Calculated properties

According to r2SCAN, the V_Si-P_Si associate in β-silicon nitride (charge -3, Cs symmetry, local vibrational mode: the highest of 3 found about its light atoms, mainly a stretch of N-P) (remark: further local modes may be missing) has a harm. freq. of 1443 cm-1 and a harmonic vibrational frequency with one ¹⁴N atom 1.50 Å from the defect's P replaced by ¹⁵N of 1405 cm-1.

According to PBEsol at r2SCAN's lattice, C_O in low quartz (silica) (charge -2, C1 symmetry, local vibrational mode: the only one, in a phonon gap) (remark: its lab check passed, but had no case like this) has a harm. freq. of 995 cm-1.

According to PBEsol, the band of the Si-H stretch of SiH bonded to three Si (one mode per cell) at the reacting site after the step Si2H5* → SiH* + SiH4(g) (at two bonded surface atoms (Si-Si2H5 and Si-H)) on Si(110) covered with hydrogen except at the reacting site (1.3 nm² cell) (remark: the product may have lower forms) has a harm. freq. of 2110 cm-1.

At the rev-vdW-DF2 level, the band of the bend of OH bonded to two Hf (mixed with the Hf-O stretch of OH bonded to two Hf; the 4th highest in wavenumber of 5 such; one mode per cell) at the reacting site after the step O-H* + HfCl4 → O-HfCl3* + HCl on hydroxylated monoclinic HfO2(-111), with 2.3 terminal OH and 2.3 bridging OH per nm² (1.3 nm² cell) (remark: such values missed their lab check in r2SCAN+rVV10; the product may have lower forms; less sure, as it couples to atoms that were held) shows a harm. freq. of 592 cm-1.

According to r2SCAN+rVV10, the band of the rock of CH3 bonded to N (the higher in wavenumber of 2 such; 3 modes per cell) at the reacting site after the step O-H* + Hf(NEtMe)4 → O-Hf(NEtMe)3* + HNEtMe on Ge(100)-(2×1):H,OH (one of each per dimer, OH at the same end of every dimer in a row) (1.3 nm² cell) (remark: the product may have lower forms) has a mean harmonic wavenumber weighted by IR intensity of 1245 cm-1.

According to PBEsol at r2SCAN's lattice, the H_i-N_Se associate in zinc-blende ZnSe (space group F-43m) (charge 0, C3v symmetry, local vibrational mode: the 3rd highest of 4, 2-fold degenerate) has a harmonic frequency calculated in the 64-atom host supercell with one k-point of 504 cm-1.